First-principles data

Task: estimate the r2SCAN+rVV10 result for the reaction O-H* + PO(OMe)3 → O-PO(OMe)2* + MeOH (first ligand exchange) on α-cristobalite SiO2(101) surface with a single-silanol density of 4.9 nm⁻² (1.63 nm² simulation cell).
Answer: P-O internuclear distance across the new bond in the optimized product structure 1.56 Å